Calculated properties

DFT-r2SCAN predicts that Li<sub>8</sub>Mg (R-3) has a cell volume per atom of 20.7 Å³ per atom.
DFT-HSE06 gives WMo<sub>2</sub>O<sub>6</sub> (P2<sub>1</sub>/c) a cell volume per atom of 10.9 Å³ per atom.